Simulation summary

[r2SCAN+rVV10 on rescaled rev-vdW-DF2 geometries] layer of atomically adsorbed O on the Si-terminated TaSi₂(101̄2) face, 9.8 O atoms/nm² (remark: the same calculation in rev-vdW-DF2 missed its lab check on pure metals; metastable, as a structure with one of the layer's atoms under the surface lies lower): layer adsorption energy per O atom, referenced to H₂O(g) minus H₂(g), exothermic negative = -1.57 eV
[rev-vdW-DF2] layer of atomically adsorbed O on the Si-terminated Mo₃Si(110) face, 10.3 O atoms/nm² (remark: this method missed its lab check on pure metals): layer adsorption energy per O atom, referenced to H₂O(g) minus H₂(g), exothermic negative = -0.81 eV
[r2SCAN+rVV10 on rescaled rev-vdW-DF2 geometries] layer of atomically adsorbed O on the Al-terminated NiAl(100) face, 4.5 O atoms/nm² (remark: the same calculation in rev-vdW-DF2 missed its lab check on pure metals; the clean slab may be magnetic; the layer reconstructs the surface, and other reconstructions may be lower): layer adsorption energy per O atom, referenced to H₂O(g) minus H₂(g), exothermic negative = -1.85 eV